Relaxed structures from a DFT study of Ni(iPr-amd)2 adsorbed on Al/Ni-terminated NiAl(110) precovered with 3.0 C2H5 per nm²

They can include metastable forms and reference structures, such as a clean host or a free molecule. Learned potentials proposed many of the starting structures, and made any amorphous part.

A slab (Al56C26H59N4Ni57), relaxed in rev-vdW-DF2 with the first 56 atoms held:
202
Lattice="14.112 0 0 -4.704 11.6418 0 0 0 27.5" pbc="T T F"
Ni 0 0 6
Ni 7.056 0 6
Al 4.704 0.832 6
Al 11.76 0.832 6
Ni 2.352 1.663 6
Ni 9.408 1.663 6
Al 0 2.495 6
Al 7.056 2.495 6
Ni 4.704 3.326 6
Ni 11.76 3.326 6
Al 2.352 4.158 6
Al 9.408 4.158 6
Ni 0 4.989 6
Ni 7.056 4.989 6
Al -2.352 5.821 6
Al 4.704 5.821 6
Ni 2.352 6.652 6
Ni 9.408 6.652 6
Al 0 7.484 6
Al 7.056 7.484 6
Ni -2.352 8.316 6
Ni 4.704 8.316 6
Al 2.352 9.147 6
Al 9.408 9.147 6
Ni 0 9.979 6
Ni 7.056 9.979 6
Al -2.352 10.81 6
Al 4.704 10.81 6
Ni 3.528 0 8.037
Ni 10.584 0 8.037
Al 1.176 0.832 8.037
Al 8.232 0.832 8.037
Ni 5.88 1.663 8.037
Ni 12.936 1.663 8.037
Al 3.528 2.495 8.037
Al 10.584 2.495 8.037
Ni 1.176 3.326 8.037
Ni 8.232 3.326 8.037
Al -1.176 4.158 8.037
Al 5.88 4.158 8.037
Ni 3.528 4.989 8.037
Ni 10.584 4.989 8.037
Al 1.176 5.821 8.037
Al 8.232 5.821 8.037
Ni -1.176 6.652 8.037
Ni 5.88 6.652 8.037
Al 3.528 7.484 8.037
Al 10.584 7.484 8.037
Ni 1.176 8.316 8.037
Ni 8.232 8.316 8.037
Al -1.176 9.147 8.037
Al 5.88 9.147 8.037
Ni -3.528 9.979 8.037
Ni 3.528 9.979 8.037
Al 1.176 10.81 8.037
Al 8.232 10.81 8.037
Ni 9.37 1.639 9.976
Ni 2.398 1.676 10.011
Ni 7.047 4.943 10.009
Al 4.709 5.79 10.034
Ni 2.356 6.644 10.035
Ni -2.329 8.304 10.049
Ni 0.043 9.979 10.044
Al -2.316 10.817 10.04
Al 4.694 10.778 10.017
Ni 2.35 11.629 10.015
Al 4.726 0.844 10.066
Al 11.771 0.799 10.062
Al 0.02 2.477 10.076
Al 7.038 2.475 10.069
Ni 4.719 3.327 10.063
Ni 11.798 3.306 10.12
Al 9.413 4.133 10.079
Al 2.364 4.151 10.059
Ni -0.006 4.982 10.085
Al 11.771 5.779 10.089
Ni 9.44 6.624 10.082
Al 7.071 7.444 10.103
Al 0.057 7.502 10.063
Ni 4.747 8.303 10.095
Al 2.349 9.116 10.073
Al 9.423 9.123 10.066
Ni 9.414 11.609 10.09
Ni 7.039 9.918 10.209
Ni -1.088 6.7 11.918
Ni 3.54 9.954 11.925
Ni 5.76 11.591 11.895
Ni 5.892 1.682 12.037
Ni 12.976 1.66 12.005
Al 10.491 2.415 12.033
Ni 1.22 3.316 11.997
Ni 8.136 3.273 11.999
Ni 3.595 4.935 11.993
Ni 5.849 6.465 11.982
Ni 8.264 8.268 12.014
Ni -3.419 10.021 11.953
Ni -1.099 11.629 11.989
Al 1.282 0.843 12.086
Ni 10.575 4.931 12.055
Al 8.198 5.737 12.092
Al 1.237 5.781 12.137
Al 3.563 7.41 12.082
Al 10.647 7.449 12.133
Al -1.1 9.147 12.104
Al 1.22 10.832 12.146
Al 8.203 0.807 12.205
Al 3.554 2.472 12.231
Ni 1.269 8.312 12.25
Al 8.249 10.831 12.184
Al -1.148 4.115 12.306
Al 5.908 9.013 12.434
Al 5.865 4.066 12.841
H 12.659 1.39 13.784
C 9.848 8.472 13.765
H 8.722 8.597 13.819
H 10.22 9.528 13.844
C 12.767 0.266 13.949
H 10.913 5.146 13.915
C 11.916 4.633 14.043
H 11.764 0.027 14.341
C 1.409 8.552 14.271
H 8.326 3.586 14.446
C 5.645 9.334 14.44
H -1.581 5.451 14.457
H 1.107 9.58 14.543
H 5.488 10.42 14.507
H 2.473 8.495 14.554
H 0.704 0.443 14.697
H 10.974 2.779 14.748
H 4.653 8.905 14.667
H 1.267 3.281 14.79
H 3.413 6.431 14.762
H 7.068 5.872 14.929
H 0.863 6.512 14.87
H 5.143 6.781 14.904
H -0.486 7.647 14.881
H -0.827 10.772 14.889
C 13.82 0.125 15.05
N 5.818 4.177 14.987
C 11.719 3.523 15.083
H 9.814 6.745 15.106
H -2.77 7.642 15.148
C 0.591 7.559 15.094
C 10.249 7.753 15.066
H 12.652 2.976 15.281
H 7 7.849 15.343
C 8.291 4.173 15.378
C 4.588 4.764 15.353
H 9.136 4.874 15.356
C 4.315 6.233 15.363
H 7.582 9.51 15.425
H -2.449 10.265 15.39
H 9.218 10.729 15.398
H 3.218 10.875 15.375
C 6.991 4.946 15.535
C 6.674 8.892 15.478
N 3.753 3.834 15.709
H 2.472 0.96 15.816
H 8.263 1.66 15.787
C -1.481 10.625 15.764
H 13.569 0.745 15.93
Ni 5.081 2.496 15.862
C 1.29 3.377 15.889
H 11.359 3.928 16.047
H 9.898 8.304 15.958
H 2.272 5.247 16.064
H 8.445 3.505 16.231
H 0.367 3.888 16.205
H 0.737 7.714 16.184
H 4.732 11.308 16.198
H 1.284 2.377 16.337
C 2.481 4.204 16.349
C 3.639 11.268 16.312
H 4.136 6.617 16.38
H -1.059 9.835 16.402
C 3.027 0.308 16.506
N 6.395 1.221 16.469
H 6.286 8.985 16.511
C 7.837 1.042 16.589
N 4.267 1.043 16.779
C 5.456 0.449 16.991
C 6.827 5.321 17.012
H 1.221 9.981 17.083
H 3.426 10.559 17.123
H 6.043 6.066 17.195
H 7.774 5.742 17.385
H -3.5 11.317 17.517
H 6.597 4.418 17.6
C 2.175 0.127 17.771
C 0.941 10.808 17.753
C 8.36 1.562 17.935
H 9.462 1.567 17.945
C 2.671 4.149 17.868
H 8.006 2.583 18.136
H 2.994 3.142 18.171
H 3.44 4.864 18.199
H 1.991 1.089 18.268
H 0.017 10.54 18.276
H 1.726 4.391 18.377
H 1.737 10.921 18.501
H -2.031 11.107 18.495
H 8.018 0.921 18.763

A slab (Al56C26H59N4Ni57, net moment 0.2 μB), relaxed in rev-vdW-DF2 with the first 56 atoms held:
202
Lattice="14.112 0 0 -4.704 11.6418 0 0 0 27.5" pbc="T T F"
Ni 0 0 6
Ni 7.056 0 6
Al 4.704 0.832 6
Al 11.76 0.832 6
Ni 2.352 1.663 6
Ni 9.408 1.663 6
Al 0 2.495 6
Al 7.056 2.495 6
Ni 4.704 3.326 6
Ni 11.76 3.326 6
Al 2.352 4.158 6
Al 9.408 4.158 6
Ni 0 4.989 6
Ni 7.056 4.989 6
Al -2.352 5.821 6
Al 4.704 5.821 6
Ni 2.352 6.652 6
Ni 9.408 6.652 6
Al 0 7.484 6
Al 7.056 7.484 6
Ni -2.352 8.316 6
Ni 4.704 8.316 6
Al 2.352 9.147 6
Al 9.408 9.147 6
Ni 0 9.979 6
Ni 7.056 9.979 6
Al -2.352 10.81 6
Al 4.704 10.81 6
Ni 3.528 0 8.037
Ni 10.584 0 8.037
Al 1.176 0.832 8.037
Al 8.232 0.832 8.037
Ni 5.88 1.663 8.037
Ni 12.936 1.663 8.037
Al 3.528 2.495 8.037
Al 10.584 2.495 8.037
Ni 1.176 3.326 8.037
Ni 8.232 3.326 8.037
Al -1.176 4.158 8.037
Al 5.88 4.158 8.037
Ni 3.528 4.989 8.037
Ni 10.584 4.989 8.037
Al 1.176 5.821 8.037
Al 8.232 5.821 8.037
Ni -1.176 6.652 8.037
Ni 5.88 6.652 8.037
Al 3.528 7.484 8.037
Al 10.584 7.484 8.037
Ni 1.176 8.316 8.037
Ni 8.232 8.316 8.037
Al -1.176 9.147 8.037
Al 5.88 9.147 8.037
Ni -3.528 9.979 8.037
Ni 3.528 9.979 8.037
Al 1.176 10.81 8.037
Al 8.232 10.81 8.037
Al 11.75 0.805 10.021
Ni 9.38 1.65 10.032
Al 2.366 4.167 10.046
Ni 7.09 4.956 10.035
Al 4.725 5.815 10.04
Ni 2.371 6.658 10.021
Al 0.036 7.501 10.021
Al 7.049 7.453 10.023
Ni 4.71 8.301 10.04
Ni 0.027 9.981 9.989
Ni 7.03 9.955 10.008
Ni 2.36 11.638 10.016
Ni 0.037 0.005 10.122
Al 4.705 0.833 10.066
Al 0.011 2.481 10.091
Al 7.076 2.501 10.084
Ni 4.694 3.298 10.102
Ni 11.763 3.335 10.062
Al 9.408 4.135 10.127
Ni -0.015 4.999 10.054
Al -2.346 5.804 10.09
Ni 9.437 6.636 10.117
Ni -2.36 8.302 10.077
Al 9.408 9.133 10.079
Al 2.366 9.151 10.061
Al -2.356 10.801 10.076
Al 4.693 10.788 10.055
Ni 2.364 1.671 10.197
Ni 12.859 1.604 11.928
Ni 1.223 3.395 11.948
Ni 3.554 5.025 11.947
Ni -1.068 6.743 11.91
Ni 8.104 8.267 11.932
Ni 5.91 1.642 11.956
Ni 5.879 6.652 11.986
Ni 1.216 8.312 11.986
Ni -3.508 9.978 12.032
Ni 3.524 9.956 12.004
Ni -1.165 11.616 11.956
Ni 5.851 11.613 11.966
Al 10.561 2.428 12.076
Al 5.892 4.192 12.108
Ni 10.606 4.982 12.072
Al 8.217 5.795 12.132
Al -1.093 9.178 12.105
Al 8.168 10.774 12.091
Al 8.227 0.772 12.15
Al -1.142 4.119 12.233
Al 1.221 5.833 12.171
Al 3.543 7.48 12.179
Al 10.598 7.488 12.215
Al 5.849 9.143 12.222
Al 1.186 10.797 12.165
Ni 8.206 3.261 12.256
Al 1.162 0.82 12.41
Al 3.562 2.52 12.42
H 10.91 5.155 13.906
H -3.75 9.653 13.881
C 11.981 4.772 13.96
C 10.318 8.523 13.987
C 8.294 2.996 14.285
H -1.577 5.673 14.271
H 9.268 8.361 14.295
C 0.82 1.26 14.391
C 4.07 2.37 14.412
H -0.253 1.496 14.485
H 5.15 2.136 14.476
H 1.341 2.216 14.571
H 7.561 2.22 14.566
H 9.28 2.59 14.569
H 3.555 1.478 14.804
H 11.554 2.77 14.777
H -1.782 8.216 14.818
H 4.311 4.491 14.864
H 7.011 4.666 14.903
H 8.735 5.07 14.865
H 10.585 0.378 15.066
C 12.02 3.722 15.082
C 8.018 4.262 15.093
H 3.973 6.785 15.067
C -2.839 8.15 15.128
H 1.076 11.123 15.136
C 3.749 3.618 15.236
H 2.682 3.89 15.173
H 6.476 7.579 15.183
H 1.101 8.596 15.205
H -2.481 11.425 15.221
H 12.352 0.303 15.279
H -0.518 10.351 15.343
C 1.229 0.21 15.427
H -1.054 3.488 15.364
H -4.187 11.012 15.45
H 2.244 6.913 15.463
H 11.101 7.114 15.461
H 6.627 10.531 15.657
C 6.686 11.627 15.708
C 0.457 10.524 15.823
C 3.258 7.064 15.854
H 11.495 4.08 15.987
H -2.975 8.81 16.002
C 1.133 9.196 16.138
H 8.089 4.062 16.18
C 6.408 7.267 16.237
H 4.003 3.486 16.303
H 5.816 6.342 16.288
C 3.477 8.482 16.283
H 1.261 0.636 16.446
N 4.668 9.062 16.537
N 2.539 9.398 16.471
H 7.425 7.024 16.587
H 3.405 6.37 16.698
H 0.287 11.116 16.732
H 5.58 1.472 16.944
H -0.67 8.32 16.996
C 11.249 0.498 17.141
H 11.317 1.602 17.094
C 5.828 8.381 17.117
C 0.397 8.427 17.242
H 6.601 9.161 17.183
Ni 3.821 10.616 17.211
H 6.553 2.87 17.439
H 0.822 7.421 17.378
N 9.941 0.147 17.688
H 13.356 0.338 17.663
H 9.593 3.09 17.651
C 5.925 2.047 17.814
C 12.38 0.016 18.056
C 9.082 1.064 18.147
H 7.683 10.561 18.137
N 7.862 0.535 18.152
H 0.48 8.959 18.201
H 5.046 2.485 18.313
C 9.462 2.462 18.547
C 5.553 7.896 18.545
H 4.791 7.1 18.553
H 0.716 11.051 18.707
C 6.71 1.16 18.785
H 6.47 7.492 19.001
H 12.26 0.425 19.07
H 10.412 2.467 19.099
H 8.69 2.929 19.168
H 5.19 8.727 19.169
C 5.832 0.102 19.451
H 7.088 1.81 19.598
H 4.992 0.575 19.981
H 1.714 11.155 20.171

A slab (Al56C26H59N4Ni57), relaxed in rev-vdW-DF2 with the first 56 atoms held:
202
Lattice="14.112 0 0 -4.704 11.6418 0 0 0 27.5" pbc="T T F"
Ni 0 0 6
Ni 7.056 0 6
Al 4.704 0.832 6
Al 11.76 0.832 6
Ni 2.352 1.663 6
Ni 9.408 1.663 6
Al 0 2.495 6
Al 7.056 2.495 6
Ni 4.704 3.326 6
Ni 11.76 3.326 6
Al 2.352 4.158 6
Al 9.408 4.158 6
Ni 0 4.989 6
Ni 7.056 4.989 6
Al -2.352 5.821 6
Al 4.704 5.821 6
Ni 2.352 6.652 6
Ni 9.408 6.652 6
Al 0 7.484 6
Al 7.056 7.484 6
Ni -2.352 8.316 6
Ni 4.704 8.316 6
Al 2.352 9.147 6
Al 9.408 9.147 6
Ni 0 9.979 6
Ni 7.056 9.979 6
Al -2.352 10.81 6
Al 4.704 10.81 6
Ni 3.528 0 8.037
Ni 10.584 0 8.037
Al 1.176 0.832 8.037
Al 8.232 0.832 8.037
Ni 5.88 1.663 8.037
Ni 12.936 1.663 8.037
Al 3.528 2.495 8.037
Al 10.584 2.495 8.037
Ni 1.176 3.326 8.037
Ni 8.232 3.326 8.037
Al -1.176 4.158 8.037
Al 5.88 4.158 8.037
Ni 3.528 4.989 8.037
Ni 10.584 4.989 8.037
Al 1.176 5.821 8.037
Al 8.232 5.821 8.037
Ni -1.176 6.652 8.037
Ni 5.88 6.652 8.037
Al 3.528 7.484 8.037
Al 10.584 7.484 8.037
Ni 1.176 8.316 8.037
Ni 8.232 8.316 8.037
Al -1.176 9.147 8.037
Al 5.88 9.147 8.037
Ni -3.528 9.979 8.037
Ni 3.528 9.979 8.037
Al 1.176 10.81 8.037
Al 8.232 10.81 8.037
Ni 7.06 0.018 10.012
Ni 2.346 1.609 10.042
Al 7.087 2.493 10.027
Ni 0.014 4.93 10.02
Al 0 7.418 10.04
Al 7.082 7.491 10.04
Ni -2.319 8.276 10
Al 9.434 9.123 10.039
Ni 0.008 9.95 10.024
Al 4.745 10.834 10.043
Al 4.692 0.794 10.069
Al 11.777 0.818 10.088
Ni 9.455 1.673 10.088
Al -0.01 2.429 10.073
Ni 4.739 3.313 10.065
Ni 11.746 3.277 10.054
Al 2.372 4.122 10.054
Al 9.414 4.149 10.062
Ni 7.064 5.003 10.132
Al -2.308 5.804 10.078
Al 4.702 5.791 10.068
Ni 9.406 6.616 10.103
Ni 4.68 8.299 10.076
Al 2.372 9.143 10.051
Ni 7.108 10.003 10.06
Al -2.328 10.799 10.095
Ni 9.399 11.593 10.08
Ni 2.389 6.646 10.151
Ni 5.934 1.678 11.913
Ni 10.627 4.925 11.941
Ni 5.897 6.716 11.897
Ni 1.137 8.308 11.877
Ni 3.569 10.061 11.919
Ni 1.187 3.252 11.956
Ni 8.252 3.296 11.975
Ni 3.497 4.941 12.024
Ni 8.279 8.35 11.956
Al -1.207 9.104 12.04
Al 5.891 9.184 12.045
Ni -3.56 9.929 11.972
Ni 10.632 0.024 12.054
Ni 12.901 1.551 12.084
Al 3.514 2.427 12.074
Al -1.153 4.062 12.068
Al 1.164 5.732 12.12
Al 10.668 7.46 12.083
Al 1.207 10.797 12.121
Al 1.198 0.775 12.16
Al 8.243 0.832 12.168
Al 5.902 4.098 12.223
Ni -1.067 6.611 12.175
Ni -1.059 11.575 12.176
Al 8.286 5.766 12.366
Al 3.509 7.533 12.354
Al 10.579 2.508 12.565
Al 8.251 10.74 12.632
C 4.914 4.958 13.838
H 3.819 5.267 13.78
H 5.405 5.932 14.034
H 8.281 7.792 14.031
C -0.16 11.042 14.02
C -0.265 6.211 14.056
H 0.815 5.978 14.236
C 8.445 6.705 14.214
H 1.979 8.306 14.238
H 0.763 10.423 14.169
H 10.88 5.156 14.29
C 3.038 7.984 14.317
H 6.396 8.55 14.324
Ni 11.766 0.75 14.35
H -0.752 5.285 14.394
H 9.523 6.646 14.433
H -0.937 10.355 14.393
N 10.749 2.401 14.539
H 3.586 8.929 14.473
H 5.54 1.227 14.643
H 1.036 3.335 14.603
H -3.504 9.718 14.612
N 8.192 10.836 14.649
H 8.273 3.294 14.712
H 12.538 3.402 14.826
H -0.062 8.265 14.801
H 5.653 10.089 14.824
C 4.675 0.611 14.937
H 3.795 1.261 14.858
H 4.232 3.273 15.022
C -0.616 7.344 15.029
H -1.689 7.59 14.987
C 4.989 4.066 15.086
H 3.082 11 15.05
H 5.965 3.573 15.197
C 6.302 9.267 15.156
C 9.393 11.384 15.201
C 9.698 1.843 15.33
C 11.563 3.391 15.345
C 10.97 4.791 15.329
N -0.039 1.006 15.434
H 2.679 6.117 15.432
H 6.593 6.547 15.384
H 2.052 1.257 15.543
C 7.654 6.276 15.451
C 3.19 7.088 15.546
C -3.588 10.421 15.46
C 8.474 2.66 15.591
H 7.69 5.192 15.608
H 8.374 8.945 15.576
C 7.661 9.787 15.597
H -2.632 10.944 15.581
C 1.118 3.167 15.69
N 9.993 0.669 15.759
H 7.596 2.037 15.786
H 9.979 4.824 15.798
H 4.245 6.869 15.769
H 11.625 5.481 15.883
H 4.786 0.316 15.998
C 1.14 1.675 16.003
H 2.05 3.64 16.038
H 4.793 4.642 16.008
H 5.811 8.726 15.978
H -0.371 7.057 16.072
C 3.053 11.162 16.139
H 0.277 3.67 16.19
H 7.007 0.29 16.356
H 8.048 6.754 16.369
H 2.759 7.569 16.445
H -3.764 9.831 16.374
H 8.631 3.313 16.466
H 2.708 10.228 16.612
C 4.439 11.528 16.681
C 11.796 2.95 16.793
H 4.981 10.584 16.815
H 12.225 1.942 16.851
C 7.611 10.312 17.041
H 7.049 11.252 17.096
H 12.499 3.653 17.265
H 10.865 2.983 17.38
C 1.21 1.433 17.515
H 8.612 10.499 17.452
H 7.124 9.564 17.686
H 1.31 0.364 17.754
H 2.077 1.961 17.941
H 8.503 1.484 18.043
H 0.302 1.811 18.007
C 9.069 0.541 18.065
H 10.073 0.747 18.462
H 3.854 11.501 18.762

A slab (Al56C10H25Ni56), relaxed in rev-vdW-DF2 with the first 56 atoms held:
147
Lattice="14.112 0 0 -4.704 11.6418 0 0 0 27.5" pbc="T T F"
Ni 0 0 6
Ni 7.056 0 6
Al 4.704 0.832 6
Al 11.76 0.832 6
Ni 2.352 1.663 6
Ni 9.408 1.663 6
Al 0 2.495 6
Al 7.056 2.495 6
Ni 4.704 3.326 6
Ni 11.76 3.326 6
Al 2.352 4.158 6
Al 9.408 4.158 6
Ni 0 4.989 6
Ni 7.056 4.989 6
Al -2.352 5.821 6
Al 4.704 5.821 6
Ni 2.352 6.652 6
Ni 9.408 6.652 6
Al 0 7.484 6
Al 7.056 7.484 6
Ni -2.352 8.316 6
Ni 4.704 8.316 6
Al 2.352 9.147 6
Al 9.408 9.147 6
Ni 0 9.979 6
Ni 7.056 9.979 6
Al -2.352 10.81 6
Al 4.704 10.81 6
Ni 3.528 0 8.037
Ni 10.584 0 8.037
Al 1.176 0.832 8.037
Al 8.232 0.832 8.037
Ni 5.88 1.663 8.037
Ni 12.936 1.663 8.037
Al 3.528 2.495 8.037
Al 10.584 2.495 8.037
Ni 1.176 3.326 8.037
Ni 8.232 3.326 8.037
Al -1.176 4.158 8.037
Al 5.88 4.158 8.037
Ni 3.528 4.989 8.037
Ni 10.584 4.989 8.037
Al 1.176 5.821 8.037
Al 8.232 5.821 8.037
Ni -1.176 6.652 8.037
Ni 5.88 6.652 8.037
Al 3.528 7.484 8.037
Al 10.584 7.484 8.037
Ni 1.176 8.316 8.037
Ni 8.232 8.316 8.037
Al -1.176 9.147 8.037
Al 5.88 9.147 8.037
Ni -3.528 9.979 8.037
Ni 3.528 9.979 8.037
Al 1.176 10.81 8.037
Al 8.232 10.81 8.037
Ni 7.07 0.007 10.005
Ni 2.342 1.612 10.036
Ni 9.42 1.658 10.028
Al 7.071 2.499 10.036
Ni 11.766 3.32 10.02
Ni -0.011 4.963 10.03
Al 7.073 7.502 10.044
Ni -2.327 8.284 10.042
Al 9.423 9.136 10.031
Ni 7.07 9.993 10.021
Al 4.734 10.824 10.028
Ni 9.418 11.611 10.039
Al 4.685 0.789 10.07
Al 11.772 0.834 10.065
Al -0.003 2.466 10.05
Ni 4.731 3.313 10.073
Al 2.366 4.138 10.069
Al 9.408 4.15 10.06
Al -2.327 5.824 10.082
Al 4.709 5.795 10.088
Ni 2.383 6.645 10.132
Ni 9.396 6.621 10.104
Al 0.008 7.441 10.128
Ni 4.686 8.318 10.064
Al 2.36 9.124 10.084
Ni 0.012 9.93 10.066
Al -2.323 10.794 10.099
Ni 7.074 5.018 10.174
Ni 5.924 1.659 11.917
Ni 10.591 4.95 11.941
Ni 5.924 6.74 11.925
Ni 8.26 8.35 11.95
Ni 3.619 10.092 11.925
Ni 10.597 0.011 11.985
Ni 12.93 1.631 12.001
Ni 1.162 3.258 11.974
Ni 8.229 3.304 11.965
Ni 3.531 4.945 12.049
Ni -3.565 9.939 11.974
Al 3.502 2.423 12.066
Al -1.17 4.087 12.141
Al 1.153 5.733 12.09
Al 10.58 7.49 12.128
Ni 1.176 8.317 12.073
Al -1.19 9.114 12.123
Al 1.218 10.84 12.065
Al 1.157 0.796 12.161
Al 8.248 0.861 12.21
Al 10.585 2.486 12.192
Al 5.919 9.175 12.173
Al 8.23 10.802 12.211
Ni -1.15 11.591 12.224
Al 5.886 4.109 12.269
Ni -1.237 6.578 12.255
Al 3.545 7.505 12.259
Al 8.264 5.817 12.498
H 3.8 5.114 13.914
H 1.488 8.533 13.88
C 4.822 4.635 13.988
C 2.53 8.081 14.001
C -0.882 11.384 14.245
C -1.391 6.298 14.277
H 5.427 5.457 14.404
H 3.098 8.959 14.353
H 4.548 0.522 14.518
H -2.303 5.718 14.487
C 8.289 5.97 14.544
H -0.393 10.425 14.494
H -0.547 5.657 14.584
H 3.937 2.748 14.676
H 1.889 6.125 14.795
H 7.306 6.371 14.845
H 9.015 6.769 14.777
H -2.9 10.752 14.825
H 2.065 0.862 14.933
H -2.259 8.219 14.898
C 4.696 3.484 14.996
H -0.485 8.176 14.957
H 5.642 2.935 15.12
H 7.936 3.867 15.059
H 9.638 4.33 15.07
C 2.417 7.038 15.122
C -1.392 7.574 15.117
C -2.155 11.523 15.076
C 8.625 4.69 15.311
H 3.411 6.727 15.476
H 4.383 3.854 15.988
H 1.866 7.44 15.988
H -1.433 7.324 16.195
H -1.922 11.429 16.154
H 8.575 4.844 16.403
